Calculated properties

InScNP (P3m1), under biaxial strain of +2.25% in the (0001) plane, other dimensions fixed
functional: GGA-PBE
frequency of the lowest Γ-point optical mode (negative values denote imaginary frequencies): 95.36 cm-1